Simulation summary

According to DFT (r2SCAN), Lu2ScAlO6 in C2/m has a reciprocal of the direction-averaged inverse hole effective mass of 1.300 m_0.